Crystal; Symmetry; Case; Method; ΔE vs. the undeformed cell [meV atom⁻¹]; Uniaxial stress (+ tensile, − compressive) [GPa]
Ti5MoN6; C2/m; -3.6% uniaxial strain along [001], other dimensions held; GFN1-xTB (tight binding); 11.17; -12.14